When Al on Si's site at the 90° Shockley partial in Si in Fd-3m (Burgers vector 1/6⟨112⟩, line along ⟨110⟩, glide plane (111), core structure: glide set, with the double-period reconstruction, one defect per 15.4 Å of line) is calculated with HSE06 on r2SCAN geometries (remark: the same calculation in r2SCAN missed its lab check), the defect–dislocation binding energy at EF = EV + 0.09 eV, positive for attraction is 0.51 eV and the defect–dislocation binding energy at EF = EV + 0.97 eV, positive for attraction is 0.51 eV.